First-principles data

Si–H bond cleavage by aqueous HF in Si(OSiH3)(SiH3)2-H (a cluster model of the native oxide on Si), with 3 extra explicit water molecules and 1 M etchant, via an associative route by PBE0-D3(BJ)/SMD//B3LYP-D4 (remark: this method missed its lab check) → Gibbs free energy barrier at 25 °C (largest rise from the reactants or any preceding minimum) 67.4 kJ mol⁻¹, log10 of the Eyring rate constant per bond (s⁻¹) at 25 °C and 1 M etchant 1.0
aqueous oxidation of the Si-Si bond of SiH-Si under the dimer of a nine-atom cage cut from Si(100) and capped with H (a cluster model of silicon) by HO2⁻, pathway other than the lowest located, oxidation via two or more elementary steps, 3 additional waters treated explicitly, 1 molar etchant by r2SCAN-D4/SMD//B3LYP-D4 (remark: this method missed its lab check) → Gibbs free energy barrier at 25 °C (largest rise from the reactants or any preceding minimum) 30.5 kJ mol⁻¹
the aqueous cleavage of the In-P bond of In(OH)2(H2O)-PH2 (a cluster model of InP) by HF2⁻, 3 further explicit waters, etchant at 1 mol/L, a path on which the metal first binds the new group by LC-ωPBE-D3(BJ)/SMD//B3LYP-D4 (remark: this method missed its lab check; the metal has fewer neighbors than in many solids, so may react far more easily than its film; the metal may hold too few waters; ωB97M-V's barriers on metals are below measured ones) → free energy of activation ΔG_act (25 °C, max. rise from reactants or any prior minimum, even off-path) 62.5 kJ mol⁻¹, log10 of the Eyring rate constant per bond (s⁻¹) at 25 °C and 1 M etchant 1.8
Ge(OH)2F-OSiH3 + HF + H3O⁺ reaction (aqueous, Ge-O cleavage, SiGe oxide cluster model), 3 extra explicit H2O, [preassociated etchant] = 1 M, associative mechanism by PBE0-D3(BJ)/SMD//B3LYP-D4 (remark: this method missed its lab check) → Gibbs free energy barrier at 25 °C (largest rise from the reactants or any preceding minimum) 45.0 kJ mol⁻¹, decadic logarithm of the Eyring–Polanyi rate per bond in s⁻¹ at 25 °C with the pre-formed etchant complex at 1 mol dm⁻³ 4.9
aqueous reaction Si(NHSiH3)3-NH2 + HF + HCl (Si–N cleavage, silicon nitride cluster model), 3 extra explicit H2O, [preassociated etchant] = 1 M, associative mechanism by r2SCAN-D4/SMD//B3LYP-D4 (remark: this method missed its lab check; ωB97M-V's Si-N barriers are far below those from measured etch rates) → Gibbs free energy barrier at 25 °C (largest rise from the reactants or any preceding minimum) 40.2 kJ mol⁻¹, decadic logarithm of the Eyring–Polanyi rate per bond in s⁻¹ at 25 °C with the pre-formed etchant complex at 1 mol dm⁻³ 5.7
the aqueous cleavage of the Si-O bond of Si(OSiH3)(CH3)2-OSiH3 (a cluster model of a low-k organosilicate) by water, 3 further explicit waters, in pure water, an alternative to the lowest path found, associative path by r2SCAN-D4/SMD//B3LYP-D4 (remark: this method missed its lab check) → Gibbs free energy barrier at 25 °C (largest rise from the reactants or any preceding minimum) 118.1 kJ mol⁻¹
the aqueous cleavage of the Si-Si bond of Si(GeH3)(SiH3)(OH)-SiH3 (a cluster model of SiGe) by F⁻, 3 further explicit waters, etchant at 1 mol/L, an alternative to the lowest path found, associative path by PBE0-D3(BJ)/SMD//B3LYP-D4 (remark: this method missed its lab check) → Gibbs free energy barrier at 25 °C (largest rise from the reactants or any preceding minimum) 79.6 kJ mol⁻¹
the aqueous cleavage of the Si-Si bond of Si(OH)2F-SiH3 (a cluster model of silicon) by F⁻, 3 further explicit waters, etchant at 1 mol/L, associative path by ωB97M-V/SMD//B3LYP-D4 (remark: this method missed its lab check) → Gibbs free energy barrier at 25 °C (largest rise from the reactants or any preceding minimum) 50.4 kJ mol⁻¹, log10 of the Eyring rate constant per bond (s⁻¹) at 25 °C and 1 M etchant 4.0, base-10 logarithm of the second-order rate constant per bond in L/(mol·s) from the Eyring equation at 25 °C and infinite dilution 4.2
aqueous-phase oxidation of the Ge-H bond in the Ge(GeH3)2(OH)-H cluster model of Ge by the HO2⁻ anion, oxidation by a one-step mechanism, 1 mol dm⁻³ etchant, 3 explicit water molecules added by ωB97M-V/SMD//B3LYP-D4 (remark: this method missed its lab check; B3LYP-D4 and ωB97M-V disagree, so the saddle may be misplaced; probably too high, as this functional overestimates saddles with a long O-O bond; ωB97M-V's barriers for Ge and SiGe are far above those from measured etch rates) → Gibbs free energy barrier at 25 °C (largest rise from the reactants or any preceding minimum) 128.9 kJ mol⁻¹, log10 of the Eyring rate constant per bond (s⁻¹) at 25 °C and 1 M etchant -9.8, base-10 logarithm of the second-order rate constant per bond in L/(mol·s) from the Eyring equation at 25 °C and infinite dilution -9.8
aqueous-phase Si–H hydrolysis by H2O in the SiH(SiH3)2-H cluster model of Si, associative pathway in pure water, 3 extra explicit H2O by r2SCAN-D4/SMD//B3LYP-D4 (remark: this method missed its lab check) → Gibbs free energy barrier at 25 °C (largest rise from the reactants or any preceding minimum) 110.8 kJ mol⁻¹, common logarithm of the transition-state theory (TST) rate per bond per second in pure water at 25 °C -6.6
the aqueous cleavage of the Si-H bond of Si(OH)3-H by OH⁻, 3 further explicit waters, etchant at 1 mol/L, an alternative to the lowest path found, associative path by PBE0-D3(BJ)/SMD//B3LYP-D4 (remark: this method missed its lab check) → Gibbs free energy barrier at 25 °C (largest rise from the reactants or any preceding minimum) 51.9 kJ mol⁻¹
the aqueous cleavage of the Si-N bond of Si(OH)-NH at a corner of the cage Si4(NH)6, whose other corners bear H (a cluster model of silicon nitride) by HF2⁻, 3 further explicit waters, etchant at 1 mol/L, direct path with no adduct by LC-ωPBE-D3(BJ)/SMD//B3LYP-D4 (remark: this method missed its lab check; ωB97M-V's Si-N barriers are far below those from measured etch rates) → Gibbs free energy barrier at 25 °C (largest rise from the reactants or any preceding minimum) 33.1 kJ mol⁻¹, log10 of the Eyring rate constant per bond (s⁻¹) at 25 °C and 1 M etchant 7.0
aqueous-phase oxidation of SiH2F-H at the Si-H bond by the HO2⁻ anion, stepwise oxidation mechanism, 3 additional explicit waters, etchant concentration 1 mol/L by ωB97M-V/C-PCM//B3LYP-D4 (remark: this method missed its lab check; probably too high, as this functional overestimates saddles with a long O-O bond) → Gibbs free energy barrier at 25 °C (largest rise from the reactants or any preceding minimum) 76.4 kJ mol⁻¹, log10 of the Eyring rate constant per bond (s⁻¹) at 25 °C and 1 M etchant -0.6
aqueous cleavage of the Si-Si bond of Si(SiH3)(NH2)(OH)-SiH3 (a cluster model of silicon with nitrogen) by OH⁻, with 3 extra explicit water molecules and 1 M etchant, via an associative route by r2SCAN-D4/SMD//B3LYP-D4 (remark: this method missed its lab check) → Gibbs free energy barrier at 25 °C (largest rise from the reactants or any preceding minimum) 51.6 kJ mol⁻¹, log10 of the Eyring rate constant per bond (s⁻¹) at 25 °C and 1 M etchant 3.7
reaction of H3O⁺(aq) with the low-k SiOCH model cluster Si(CH3)2(OH)-OSiH3 that hydrolyzes the Si–O bond, 3 additional explicit water molecules, 1 M etchant, direct pathway without an adduct, not the lowest path found by ωB97M-V/C-PCM//B3LYP-D4 (remark: this method missed its lab check; probably too high, as the hydronium must stay beside the bond) → Gibbs free energy barrier at 25 °C (largest rise from the reactants or any preceding minimum) 98.6 kJ mol⁻¹
Ge-Ge bond cleavage by HF in the germanium cluster model GeHF2-GeH3 in water, with 3 extra explicit water molecules and 1 M etchant, via an associative route by LC-ωPBE-D3(BJ)/SMD//B3LYP-D4 (remark: this method missed its lab check; the vibrations don't confirm a saddle; ωB97M-V's barriers for Ge and SiGe are far above those from measured etch rates) → Gibbs free energy barrier at 25 °C (largest rise from the reactants or any preceding minimum) 176.5 kJ mol⁻¹, log10 of the Eyring rate constant per bond (s⁻¹) at 25 °C and 1 M etchant -18.1
Si-N bond scission by aqueous HF in Si(NHSiH3)(OH)2-NHSiH3 (a model cluster for Si3N4), with 3 extra explicit water molecules and 1 M etchant, via an associative route by LC-ωPBE-D3(BJ)/SMD//B3LYP-D4 (remark: this method missed its lab check; another path, with a much lower barrier, may be taken instead; ωB97M-V's Si-N barriers are far below those from measured etch rates) → Gibbs free energy barrier at 25 °C (largest rise from the reactants or any preceding minimum) 53.7 kJ mol⁻¹, log10 of the Eyring rate constant per bond (s⁻¹) at 25 °C and 1 M etchant 3.4
the aqueous cleavage of the Si-O bond of Si(OH)3-OSi(OH)3 (a cluster model of SiO2) by H3PO4 with H3O⁺, 3 further explicit waters, etchant at 1 mol/L, its parts already together, an alternative to the lowest path found, associative path by LC-ωPBE-D3(BJ)/SMD//B3LYP-D4 (remark: this method missed its lab check) → Gibbs free energy barrier at 25 °C (largest rise from the reactants or any preceding minimum) 68.1 kJ mol⁻¹
oxidation of the Si–H bond in the silicon cluster model SiH2(SiH3)–H by peracetic acid in water, 3 extra explicit H2O, [etchant] = 1 M, one-step oxidation, not the lowest path found by ωB97M-V/SMD//B3LYP-D4 (remark: this method missed its lab check; probably too high, as this functional overestimates saddles with a long O-O bond) → Gibbs free energy barrier at 25 °C (largest rise from the reactants or any preceding minimum) 151.6 kJ mol⁻¹
Hf-N scission by OH⁻ at an oxidized Hf nitride surface (aqueous, cluster model Hf(OH)3-NH2), extra explicit H2O: 3, etchant: 1 mol/L, reaction type: hydrolysis by DLPNO-CCSD(T)/CBS//B3LYP-D4 plus ωB97M-V/SMD solvation (remark: this method missed its lab check; the metal has fewer neighbors than in many solids, so may react far more easily than its film; the metal may hold too few waters; ωB97M-V's barriers on metals are below measured ones) → Gibbs free energy barrier at 25 °C (largest rise from the reactants or any preceding minimum) 50.1 kJ mol⁻¹, log10 of the Eyring rate constant per bond (s⁻¹) at 25 °C and 1 M etchant 4.0
aqueous cleavage of the Si-H bond of Si(OH)-H on an edge of a ten-atom cage cut from silicon and capped with H, as on a (100) face (a cluster model of silicon) by HF, with 3 extra explicit water molecules and 1 M etchant, via an associative route by PBE0-D3(BJ)/SMD//B3LYP-D4 (remark: this method missed its lab check) → Gibbs free energy barrier at 25 °C (largest rise from the reactants or any preceding minimum) 60.4 kJ mol⁻¹, log10 of the Eyring rate constant per bond (s⁻¹) at 25 °C and 1 M etchant 2.2
the aqueous cleavage of the Si-O bond of Si(OH)3-OSiH3 (a cluster model of SiO2) by HF, 2 further explicit waters, etchant at 1 mol/L, associative path by PBE0-D3(BJ)/SMD//B3LYP-D4 (remark: this method missed its lab check) → Gibbs free energy barrier at 25 °C (largest rise from the reactants or any preceding minimum) 63.3 kJ mol⁻¹, log10 of the Eyring rate constant per bond (s⁻¹) at 25 °C and 1 M etchant 1.7
aqueous cleavage of the Si-O bond of Si(OH)3-OB(OH)3⁻ (a cluster model of borosilicate glass) by water, associative pathway in pure water, 3 extra explicit H2O by ωB97M-V/SMD//B3LYP-D4 (remark: this method missed its lab check) → Gibbs free energy barrier at 25 °C (largest rise from the reactants or any preceding minimum) 105.7 kJ mol⁻¹, common logarithm of the transition-state theory (TST) rate per bond per second in pure water at 25 °C -5.7
reaction in which HF2⁻ cleaves the B–O bond of the borosilicate glass model fragment B(OH)F-OSi(OH)3 in an aqueous medium, with 3 extra explicit water molecules and 1 M etchant, via an associative route by LC-ωPBE-D3(BJ)/SMD//B3LYP-D4 (remark: this method missed its lab check) → Gibbs free energy barrier at 25 °C (largest rise from the reactants or any preceding minimum) 64.2 kJ mol⁻¹, log10 of the Eyring rate constant per bond (s⁻¹) at 25 °C and 1 M etchant 1.6
combined attack of HF(aq) and H3O⁺(aq) that cleaves the Si–N bond in silicon nitride modeled as the cluster SiF3-NHSiH3, 1 M pre-complexed etchant, +3 explicit H2O, associative route, alternative to the lowest route found by ωB97M-V/SMD//B3LYP-D4 (remark: this method missed its lab check; rough, as a constrained structure stands in for a saddle; the vibrations don't confirm a saddle; a structure keeps a stray imaginary mode; ωB97M-V's Si-N barriers are far below those from measured etch rates) → Gibbs free energy barrier at 25 °C (largest rise from the reactants or any preceding minimum) 59.3 kJ mol⁻¹
aqueous cleavage of the Si-O bond of Si(OH)2-O in the ring Si(OH)2O(Si(OH)2O)2 (a cluster model of strained SiO2) by H3PO4, with 3 extra explicit water molecules and 1 M etchant, via an associative route by LC-ωPBE-D3(BJ)/SMD//B3LYP-D4 (remark: this method missed its lab check) → Gibbs free energy barrier at 25 °C (largest rise from the reactants or any preceding minimum) 70.7 kJ mol⁻¹, log10 of the Eyring rate constant per bond (s⁻¹) at 25 °C and 1 M etchant 0.4
H3PO4-promoted hydrolytic cleavage of the Si(OH)2-NH bond (Si–N) in cyclic Si(OH)2NH(SiH2NH)3 (a cluster model for silicon nitride) in water, 3 extra explicit H2O, [etchant] = 1 M, associative alternative to the lowest pathway found by LC-ωPBE-D3(BJ)/SMD//B3LYP-D4 (remark: this method missed its lab check; ωB97M-V's Si-N barriers are far below those from measured etch rates) → Gibbs free energy barrier at 25 °C (largest rise from the reactants or any preceding minimum) 49.2 kJ mol⁻¹
oxidation of the Si–Ge bond in the SiGe cluster model SiH(GeH3)(OH)-GeH3 by H2O2 in aqueous solution, stepwise oxidation mechanism, 3 additional explicit waters, etchant concentration 1 mol/L by PBE0-D3(BJ)/SMD//B3LYP-D4 (remark: this method missed its lab check; ωB97M-V's barriers for Ge and SiGe are far above those from measured etch rates) → Gibbs free energy barrier at 25 °C (largest rise from the reactants or any preceding minimum) 77.8 kJ mol⁻¹, log10 of the Eyring rate constant per bond (s⁻¹) at 25 °C and 1 M etchant -0.8
the aqueous cleavage of the Si-O bond of SiF3-OSi(OH)F2 (a cluster model of SiO2) by HF with H3O⁺, 3 further explicit waters, etchant at 1 mol/L, its parts already together, associative path by r2SCAN-D4/SMD//B3LYP-D4 (remark: this method missed its lab check) → Gibbs free energy barrier at 25 °C (largest rise from the reactants or any preceding minimum) 37.1 kJ mol⁻¹, decadic logarithm of the Eyring–Polanyi rate per bond in s⁻¹ at 25 °C with the pre-formed etchant complex at 1 mol dm⁻³ 6.3
the aqueous cleavage of the Si-O bond of SiF3-OSiF3 (a cluster model of SiO2) by OH⁻, 3 further explicit waters, etchant at 1 mol/L, associative path by ωB97M-V/C-PCM//B3LYP-D4 (remark: this method missed its lab check) → Gibbs free energy barrier at 25 °C (largest rise from the reactants or any preceding minimum) 49.9 kJ mol⁻¹, log10 of the Eyring rate constant per bond (s⁻¹) at 25 °C and 1 M etchant 4.1
the aqueous cleavage of the In-O bond of In(OH)F(H2O)-OIn(OH)2(H2O) (a cluster model of In2O3) by H3PO4, 3 further explicit waters, etchant at 1 mol/L, a path on which the metal first binds the new group by LC-ωPBE-D3(BJ)/SMD//B3LYP-D4 (remark: this method missed its lab check; the metal has fewer neighbors than in many solids, so may react far more easily than its film; the metal may hold too few waters; ωB97M-V's barriers on metals are below measured ones; forms with a further bridge, which can be much lower, were left out) → Gibbs free energy barrier at 25 °C (largest rise from the reactants or any preceding minimum) 43.6 kJ mol⁻¹, log10 of the Eyring rate constant per bond (s⁻¹) at 25 °C and 1 M etchant 5.2
aqueous-phase silicon–nitrogen bond cleavage by HF with participation of H3O⁺ in hydrogen-rich nitride or polysilazane modeled as the SiH(NH2)2–NHSiH3 cluster, 1 M pre-complexed etchant, +3 explicit H2O, associative route, alternative to the lowest route found by ωB97M-V/SMD//B3LYP-D4 (remark: this method missed its lab check; ωB97M-V's Si-N barriers are far below those from measured etch rates) → Gibbs free energy barrier at 25 °C (largest rise from the reactants or any preceding minimum) 30.9 kJ mol⁻¹